{"formula": "BaAu9Zn3", "sg": "C2/m", "xc": "DFT (r2SCAN)", "average net Bader charge per Ba atom [e]": 1.36, "average net Bader charge per Au atom [e]": -0.34, "average net Bader charge per Zn atom [e]": 0.57}